Simulation summary

[PBEsol] chalcopyrite LiInSe2 in I-42d (remark: doubtful: it includes the strain energy of another functional's geometry): formation energy per atom = -0.81 eV atom⁻¹
[optB88-vdW] NbW2VS8 in Pmm2 (remark: doubtful: it includes the strain energy of another functional's geometry): formation energy per atom = -1.23 eV atom⁻¹
[PBE+U] Zn3B2VO8 in Pmc2_1: formation energy per atom = -2.26 eV atom⁻¹
[PBE] Pd4ZrCaP4 in C2/m: formation energy per atom = -0.77 eV atom⁻¹
[PBEsol] Sn4NbSc in F222: formation energy per atom = -0.35 eV atom⁻¹
[PBEsol] Bi2Ca4PN in Amm2: formation energy per atom = -0.90 eV atom⁻¹
[PBE] Ta6Co16Ge7 in Fm-3m: formation energy per atom = -0.31 eV atom⁻¹
[LAK] WTiN in Pmn21 (remark: doubtful: it includes the strain energy of another functional's geometry): formation energy per atom = -0.79 eV atom⁻¹
[LDA] ScInN2 in Pm (remark: doubtful: it includes the strain energy of another functional's geometry): formation energy per atom = -1.14 eV atom⁻¹
[MACE-MPA-0 (machine-learned potential)] SnInCdAu2 in P-6m2: formation energy per atom = -0.19 eV atom⁻¹
[SCAN] GeTe in P-6m2 (remark: doubtful: it includes the strain energy of another functional's geometry): formation energy per atom = 0.15 eV atom⁻¹; vs lab value: GeTe (R3m): formation enthalpy -33.5 kJ/mol, or -0.174 eV/atom
[vdW-DF-cx] Pd5Sr in P6/mmm (remark: doubtful: it includes the strain energy of another functional's geometry): formation energy per atom = -0.34 eV atom⁻¹
[PBEsol] Ni3Pt2Fe3 in P4mm: formation energy per atom = -0.13 eV atom⁻¹
[PBE+D3(BJ)] HfSe2 in P6_3/mmc: formation energy per atom = -1.15 eV atom⁻¹
[PBE] PtMnGe in P6_3/mmc, ferromagnetic: formation energy per atom = -0.29 eV atom⁻¹
[PBEsol] AlIn4As5 in R3m: formation energy per atom = -0.22 eV atom⁻¹
[PBEsol] PbCsI2Br in Pmmm, initial structure: P21/m: formation energy per atom = -1.22 eV atom⁻¹
[PBE] PdWGe in P-62m: formation energy per atom = 0.12 eV atom⁻¹
[r2SCAN] Sn3Si5 in R3m: formation energy per atom = 0.14 eV atom⁻¹
[SevenNet-l3i5 (machine-learned potential)] Sn8CuNi in C222: formation energy per atom = -0.04 eV atom⁻¹
[MACE-MPA-0 (machine-learned potential)] Bi3Zr5Sb in P6_3/mcm: formation energy per atom = -0.44 eV atom⁻¹
[PBE] RuK2Cl3Br3 in R3m: formation energy per atom = -1.13 eV atom⁻¹
[PBE] Ni3TaTi2Ge3 in Amm2: formation energy per atom = -0.56 eV atom⁻¹
[MACE-MPA-0 (machine-learned potential)] CrWP4 in Cm: formation energy per atom = -0.36 eV atom⁻¹
[MACE-MPA-0 (machine-learned potential)] Bi3AlSc2 in P-6m2: formation energy per atom = -0.30 eV atom⁻¹
[r2SCAN] MgCdZn8Se10 in P3m1: formation energy per atom = -0.88 eV atom⁻¹
[WC] zinc-blende SnGe: formation energy per atom = 0.02 eV atom⁻¹
[SevenNet-l3i5+D3(BJ) (machine-learned potential)] LiNa3S4 in P-3m1: formation energy per atom = -0.96 eV atom⁻¹
[PBEsol] SnIn2Ag9 in P2/m: formation energy per atom = -0.05 eV atom⁻¹
[LDA] NbHf2N2 in R3m (remark: doubtful: it includes the strain energy of another functional's geometry): formation energy per atom = -1.65 eV atom⁻¹
[revPBE] GaInO3 in R32: formation energy per atom = -1.48 eV atom⁻¹
[PBE] MoWO6 in P4mm: formation energy per atom = -2.04 eV atom⁻¹